Compound & Symmetry & Case & Method & Remark & Result & experiment \\
\hline
D022 NbAl3 & I4/mmm & - & r²SCAN & - & density of states within about 0.2 eV of the Fermi level 0.114 states/eV per atom; Drude plasma energy (mean over directions) 1.623 eV; Drude plasma energy (in the basal plane) 1.606 eV; Drude plasma energy (along c) 1.658 eV; resistivity times mean free path, ρλ (mean over directions) 78.30 10⁻¹⁶ Ω m²; resistivity times mean free path, ρλ (in the basal plane) 82.23 10⁻¹⁶ Ω m² & - \\
half-Heusler LiCdAs & F-43m & - & r²SCAN+rVV10 & - & mean electron effective mass 0.04 electron masses & - \\
3C-SiC & F-43m & at 9 GPa & GGA-PBE & - & hole mass (harmonic mean over directions) 0.505 m_e & SiC (3C, F-43m) at ambient pressure: hole mass 0.45 m_e \\
ScInAlN3 & P3m1 & - & r²SCAN & doubtful: it includes the strain energy of another functional's geometry & formation energy -1.06 eV per atom & - \\